{"formula": "trigonal TbCuTe₂", "sg": "P3m1", "xc": "HSE06", "remark": "4f levels left out", "theoretical direct band gap [eV]": 2.08}
{"formula": "rhombohedral PbZnTi₂O₆", "sg": "R3", "xc": "r²SCAN", "ρ [g/cm^3]": 6.72, "E_coh [eV atom⁻¹]": 5.57}
{"formula": "rhombohedral Ag₃IrTa₂S₆", "sg": "R3̄m", "xc": "r2SCAN+rVV10", "net magnetic moment μ [μ_B/atom]": 0.00}
{"formula": "LuCuO2", "sg": "R-3m", "xc": "r²SCAN", "ion-clamped dielectric constant": 4.79, "wavenumber of the lowest optical phonon at the Γ point [cm⁻¹]": 113, "highest Γ-point phonon frequency including LO–TO splitting [cm⁻¹]": 722}
{"formula": "Tl3LaCu2Se4", "sg": "C2/m", "xc": "r2SCAN+rVV10", "net magnetic moment μ [μ_B/atom]": 0.00}
{"formula": "cubic Sr₂YPaO₆", "sg": "Fm3̄m", "xc": "r²SCAN", "formation enthalpy [eV atom⁻¹]": -3.49}
{"formula": "tetragonal Na₃Tl", "sg": "I4/mmm", "xc": "r²SCAN", "formation enthalpy [eV atom⁻¹]": -0.10}
{"formula": "tetragonal RbNaO", "sg": "P4/nmm", "xc": "HSE06", "theoretical band gap E_g [eV]": 3.68}
{"formula": "Al(H2PO2)3", "sg": "R-3", "xc": "HSE06", "theoretical band gap E_g [eV]": 7.53}
{"formula": "tetragonal GeP", "sg": "I4mm", "xc": "PBEsol with the coupling to phonons", "electronic specific heat coefficient γ [mJ/(mol K²)]": 1.29}
{"formula": "orthorhombic Na₂TiO₃", "sg": "Fddd", "xc": "r2SCAN+rVV10", "formation enthalpy [eV atom⁻¹]": -2.69, "experiment": "Na2TiO3 (phase not stated): formation enthalpy -1591.2 kJ/mol (298 K)"}
{"formula": "triclinic Tl₃In₂F₇", "sg": "P1", "xc": "optB86b-vdW", "V/N [A^3/atom]": 19.7}